compound & symmetry & system & theory & remark & result \\
\hline
Cl interstitial in amorphous In-Ga-Zn-O (In:Ga:Zn = 2:1:2) & - & at a site where it rests at charge -1 as a chloride ion, with Cl bonded to Zn at 2.53 Å, In at 2.57 Å, Zn at 2.66 Å, Fermi level at the conduction band minimum, against ½Cl2 & HSE06 (relaxed in HSE06) & a learned potential made the glass; not checked against measurements; one site in one model & formation energy in charge state -1 -0.42 eV \\
monolayer ZrS2 on a polar monolayer of α-In2Se3-type Ga2Se3 & - & 1×1 on 1×1 cells, the polar layer strained to fit, the polar layer's dipole away from ZrS2, which lies on its sixfold side & optB86b-vdW & not checked against measurements & interlayer binding energy 22.06 meV/Å²; interlayer spacing d (between the facing atomic planes) 3.010 Å \\
loss of one H atom from adsorbed SiH2 to the Mo(321) surface, leaving SiH* and H* & - & - & harmonic transition-state theory on RPBE//rev-vdW-DF2 & the saddle is mainly another motion than the bond's breaking & log10 of the forward rate constant in s⁻¹ at 200 °C 10.7; log10 of the forward rate constant in s⁻¹ at 300 °C 11.1; log10 of the forward rate constant in s⁻¹ at 400 °C 11.4; lg(k_rev/s⁻¹) at 300 °C, site-normalised, unit coverages 6.7 \\
V_O near the a-Al2O3/a-InGaZnO4 interface & - & 2.5 Å into the a-InGaZnO4 from interface 2 & HSE06 & one site in one model; a metastable level; a nearby site is lower; a lower state of another sort isn't counted; this method missed its lab check & +1/0 trap level above the valence band edge of amorphous InGaZnO4 1.22 eV \\
non-crystalline Al2O3 with 7.2 surface OH groups per square nanometer & - & reaction Mo(MeCp)(CO)2(NO) → Mo(MeCp)(CO)(NO)* + CO (Mo(MeCp)(CO)2(NO) = dicarbonyl(methylcyclopentadienyl)(nitrosyl)molybdenum), 1.11 nm² supercell & r²SCAN+rVV10 & one patch of a glass that a learned potential made; the slab has a lower form & bond distance of the new Mo-O bond in the final state 2.18 Å \\
monoclinic HfO2 & P21/c & Fe on Hf's site, net spin 6 μB at charge +2 and 5 μB at charge +1 & HISS & the same atoms are lower as another defect; the spin is unsure; the host also self-traps holes; such barriers missed their lab check, and real ones can be far lower & hole capture barrier E_b (classical, CCD, initial charge state q = +1) 0.06 eV; Marcus activation energy for hole capture by the defect in charge state +1 0.06 eV \\
the second transition state in the aqueous oxidation of the Si-Si bond of SiH3-SiH3 (a cluster model of silicon) by HO2⁻ & - & 3 further explicit waters, etchant at 1 mol/L, multistep oxidation; at this point: Si-O forms, Si-Si breaks and O-O breaks & ωB97M-V/SMD//B3LYP-D4 & - & Si-Si WBO (bond to leaving group) 0.67; IAO charge on the central Si atom 0.24 e; IAO charge on the leaving Si 0.71 e; Si-O WBO (bond being formed) 0.14 \\
clean Si(001) 2×1 & - & reaction SiH4(g) → SiH3* + H* (dissociative adsorption; SiH3 goes to the P atom and H to the Si atom) at the two atoms of one dimer (bare Si and bare P), 2.36 nm² surface cell & r²SCAN+rVV10 & not checked against measurements & adsorption energy prior to reaction, negative for binding -0.10 eV; reaction energy relative to the separated reactants -1.56 eV \\
graphitic-like hexagonal GaN (planarity enforced) with all-Sc cation columns along c making up 41.7% of the cation sites & - & Ga28Sc20N48 supercell, zero stress & r²SCAN+rVV10 & not checked against measurements & E − E_wz 146.0 meV per formula unit \\
amorphous InGaZnO4 of low density (5.24 g/cm³) & - & Zn atom (bonded to 4 O; 3.61 Å from the defect) at interstitial H (charge +1; as a hydroxyl; nearest metals Zn at 2.4 Å, In at 2.6 Å, In at 2.9 Å, In at 3.1 Å and Ga at 3.2 Å) & HSE06 on r²SCAN geometries & such values missed their lab check; a learned potential made the glass & electric quadrupole interaction constant C_Q(⁶⁷Zn) -12.7 MHz \\
CHC adsorbed on Si-terminated tetragonal MoSi2(112) & - & surface cell area 1.24 nm² & optB88-vdW//rev-vdW-DF2 & not checked against measurements; the surface itself rearranges; at best metastable in rev-vdW-DF2; a forced packing, past saturation; may be far too high, as forms that rebuild the surface were set aside & adlayer formation energy per adsorbate at 14.5/nm², with gaseous CH4 and H2 as reference states 4.08 eV \\
isolated ruthenium atom on a free-standing hexagonal BN monolayer with a single boron vacancy & - & - & RPBE on r²SCAN+rVV10 geometries & not checked against measurements; leaving the opening costs more & trans-sheet penetration energy barrier measured from the as-landed position 2.18 eV \\
asymmetric 48.6° grain boundary (2 -5 0)/(-14 -1 8) (Σ87) in CsCl-type RuAl & - & - & GGA-PBEsol & not checked against measurements & γ_GB 1.87 J/m² \\
polar orthorhombic Hf0.5Zr0.5O2 whose cation sites are 6.25% Y and 3.12% Ge, with 1.56% of the O sites vacant to compensate & - & no applied stress, random alloy modelled by one Zr15Hf14Y2GeO63 SQS, single-domain, axis convention: 1 the longest axis, 3 parallel to P on the fluorite-referenced branch & r²SCAN+rVV10 & not checked against measurements; functionals disagree widely & e33 -1.18 C/m2 \\
non-crystalline SiO2 with 4.1 surface OH groups per square nanometer & - & reaction O-H* + MoF6 → O-MoF5* + HF at a full inhibitor layer of butylphosphonic acid (bound by BuPO3H2 + OH* → PC4H10O3* + H2O; 3.4 per nm²), 1.45 nm² supercell & r²SCAN+rVV10 & not checked against measurements; one patch of a glass that a learned potential made; the slab has a lower form & E_TS relative to the separated reactants 1.75 eV; activation barrier from the adsorbed state 2.73 eV; reaction energy to the adsorbed products, relative to the separated reactants 1.19 eV; net reaction energy with reactants and products at infinite separation 1.24 eV \\
PF3 overlayer on Ru(0001) & - & surface cell area 1.02 nm² & optB88-vdW//rev-vdW-DF2 & - & E_ads per adsorbate at 1.0 nm⁻² (average, negative = bound) -1.80 eV; E_ads per adsorbate at 2.0 nm⁻² (average, negative = bound) -1.81 eV; E_ads per adsorbate at 2.9 nm⁻² (average, negative = bound) -1.83 eV; E_ads per adsorbate at 3.9 nm⁻² (average, negative = bound) -1.84 eV; E_ads per adsorbate at 4.9 nm⁻² (average, negative = bound) -1.67 eV; E_ads per adsorbate at 5.9 nm⁻² (average, negative = bound) -1.47 eV \\
the aqueous cleavage of the Si-N bond of Si(CH3)(OH)2-NHSiH3 (a cluster model of SiCN) by water & - & 3 further explicit waters, in pure water, associative path & r²SCAN-D4/SMD//B3LYP-D4 & this method missed its lab check & ΔG_RC relative to isolated reactants (T = 25 °C) 11.4 kJ mol⁻¹; ΔG(INT) vs. separated reactants (adduct, 25 °C) 83.7 kJ mol⁻¹; Gibbs free energy of the product complex relative to the separated reactants at 25 °C -25.3 kJ mol⁻¹ \\
gas-phase ligand exchange Ir(EtCp)(chd) + AlCl3 → Ir(chd)Cl + Al(EtCp)Cl2 & - & chd: 1,3-cyclohexadiene & transition-state theory with Eckart tunneling on PBE0-D3(BJ)//ωB97X-D3(BJ) & not checked against measurements; in ωB97M-V at 300 °C it's limited by the products' separation, so only an upper bound & log₁₀ of the second-order rate constant (cm³ molecule⁻¹ s⁻¹) in the infinite-pressure limit at 100 °C -28.4; log₁₀ of the second-order rate constant (cm³ molecule⁻¹ s⁻¹) in the infinite-pressure limit at 200 °C -24.1; log₁₀ of the second-order rate constant (cm³ molecule⁻¹ s⁻¹) in the infinite-pressure limit at 300 °C -21.3; log₁₀ of the second-order rate constant (cm³ molecule⁻¹ s⁻¹) in the infinite-pressure limit at 400 °C -19.4 \\
amorphous gallium-zinc oxide (1:1 Ga:Zn) & - & O atom (bonded to 2 Ga and 1 Zn; 3.52 Å from the defect) at an O vacancy holding one H (charge +1; as H on metal; the missing O was bonded to 2 Ga and 1 Zn; nearest metals Zn at 1.9 Å, Ga at 2.1 Å, Ga at 2.2 Å, Ga at 3.2 Å and Zn at 3.2 Å) & LAK on r²SCAN geometries & such values missed their lab check; a learned potential made the glass & oxygen-17 quadrupolar coupling C_Q 4.71 MHz \\
adsorbed gold cluster of 3 atoms on the clean W-terminated WC(0001) surface & - & most stable flat-lying geometry & r²SCAN+rVV10 & - & minimum intra-cluster Au-Au bond length 2.90 Å; shortest distance to a surface W atom 2.66 Å; Q_Bader of the cluster -1.56 e; cluster net spin magnetic moment from Hirshfeld analysis 0.0 Bohr magnetons; adhesion energy from a single-point free-cluster reference at the supported geometry (positive if bound) 9.04 eV \\
the gas-phase dissociation SiF3(OCH2CF3) → SiF3 + OCH2CF3 & - & - & PBE0-D3(BJ)//ωB97X-D3(BJ) & not checked against measurements & BDE(0 K) 5.08 eV \\
aqueous cleavage of the Si-Si bond of SiH(OH)-SiH2 in the ring SiH(OH)(SiH2)3 (a cluster model of amorphous silicon) by OH⁻ & - & plus 3 explicit H2O, etchant conc. 1 M, proceeding associatively & ωB97M-V/SMD//B3LYP-D4 & this method missed its lab check & Gibbs free energy of the product complex relative to the separated reactants at 25 °C -151.1 kJ mol⁻¹ \\
Cl transfer from adsorbed SiH3Cl to the Si/Ti-terminated C54-TiSi2(131) surface (unit cell with a < b < c) to give SiH3* and Cl* & - & - & harmonic transition-state theory on RPBE//rev-vdW-DF2 & it probably has a faster way to split & log10 of the forward rate constant in s⁻¹ at 200 °C 10.6; log10 of the forward rate constant in s⁻¹ at 300 °C 11.0; log10 of the forward rate constant in s⁻¹ at 400 °C 11.3; lg(k_rev/s⁻¹) at 300 °C, site-normalised, unit coverages 0.4; log10 of the fraction of gas-phase collisions with the surface that lead to reaction at 300 °C -0.1 \\
an isolated pair of neutral K and Tc atoms & - & lowest electronic state found, spin-unrestricted & scalar-relativistic LDA & unlike r2SCAN's & twice the total spin projection (2S_z) at 0.35 Å 2; twice the total spin projection (2S_z) at 1.5 Å 2; twice the total spin projection (2S_z) at 1.6 Å 2; twice the total spin projection (2S_z) at 2 Å 2 \\
Te-substituted GaAs (F-43m, 3.7% Te occupancy on the As site, 8.1×10²⁰ cm⁻³) & - & neutral dopants in a periodic supercell, undoped r2SCAN lattice parameters, without SOC & LAK on r²SCAN geometries & not checked against measurements & Fermi velocity relative to that of the undoped band, corrected for supercell zone folding 1; spectral weight of the unfolded band at the Fermi surface 98 %; relative Te weight in the band's Fermi-surface states 3.0 %; wavefunction weight of the undoped band on the replaced atom at k_F 1.4 % \\
reaction SiCl3(SH)(g) + e⁻ → SiCl3(g) + SH⁻(g) & - & - & ωB97M-V//ωB97X-D3(BJ) & not checked against measurements & reaction threshold energy from thermochemistry at 0 K 1.60 eV \\
diamond cubic Si & - & substitutional yttrium, net spin moment: 0 μB for charge +1, 1 μB for charge 0 & HSE06 & - & (+/0) donor level above the valence band 0.25 eV; (+/0) donor level below the conduction band 0.89 eV \\
aqueous species Cd(H2PO4)(H2O)5⁺ & - & octahedral, singlet, ligand bound by 1 phosphoryl O, protonated at phosphoryl O ×2; ligand, in any protonation state: phosphate & ωB97M-V/SMD//B3LYP-D4 with no outer waters & - & IAO partial charge of Cd 1.59 e; intrinsic atomic orbital (IAO) charge of the H2PO4 ligand -0.80 e; mean q_IAO per H₂O ligand 0.04 e; max q_IAO(H) 0.437 e \\
amorphous oxide with a metal composition of In:Ga:Zn = 10:1:1 & - & hydroxyl's O at interstitial H (charge +1) & r²SCAN with half a core hole & such values missed their lab check; a learned potential made the glass; some sites aren't minima in HSE06; some sites include a lasting rearrangement of the glass & 1σ width of the distribution of O K-edge absorption centroid shifts over 15 sites 0.21 eV; shift of the centroid of the O K-edge absorption (relative to the same atom without the defect, mean over the 4 sites where it's bonded to 2 In) 1.62 eV; O K-edge absorption centroid shift relative to the same atom without the defect, averaged over the 4 sites coordinated by 2 In and 1 Zn 1.37 eV; shift of the centroid of the O K-edge absorption (relative to the same atom without the defect, mean over the 7 sites where it's bonded to 3 In) 1.47 eV \\
unsupported (100) thin film of I41/amd anatase TiO2 with a thickness of 8 metal-atom layers & - & 2 by 1 cell, each surface having taken up 4 HF for every 72 Å² & r²SCAN+rVV10 & not checked against measurements & average surface M–O_3c bond length 1.95 Å; mean Bader charge q_B of μ_3-O at the surface -1.18 e; average M–OH bond length for surface OH coordinated to 2 cations 2.00 Å; average net charge from Bader analysis of surface OH attached to 2 metal centers -0.60 e; average M–H2O bond length for surface H2O coordinated to 1 cation 2.16 Å; mean Bader charge q_B of surface H2O ligands bound to 1 metal centre 0.07 e \\
Σ19 (331)[1-10] symmetric tilt grain boundary in fcc Ag & - & - & PBEsol + Landauer transport & the same calculation in r2SCAN missed its lab check & area-normalized resistance 0.257 fΩ m²; mean probability of electron backscattering at the interface 18.6 %; Landauer–Büttiker conductance per unit area 0.7254 ×10¹⁵ S/m² \\
clean Cu(111) surface & - & HfCl4 adsorbed on a full inhibitor layer of (dimethylamino)dimethyl(octyl)silane (bound by SiMe2(nOct)(NMe2) → SiC12H28N* + ½ H2; 1.3 per nm²), 1.48 nm² supercell & optB88-vdW//r²SCAN+rVV10 & not checked against measurements & molecular ΔE_ads (negative for binding) -0.55 eV \\